| formula | system | functional | remark | C_Q(²H) [MHz] | ηQ |
|---|---|---|---|---|---|
| amorphous InGaZnO4 | H atom (neighbours In at 1.82 Å (which has 4 O), In at 1.93 Å (5 O); nearest O at 2.54 and 2.61 Å) at an O vacancy holding two H (charge 0; as one H on metal and a hydroxyl; the missing O was bonded to 3 In; nearest metals In at 2.0 Å, In at 2.1 Å, In at 2.3 Å, Zn at 3.0 Å and Zn at 3.2 Å) | HSE06 on r2SCAN geometries | such values missed their lab check, which had only other elements; a learned potential made the glass; it may ionize in a larger cell; includes a lasting rearrangement of the glass | 0.065 | 0.18 |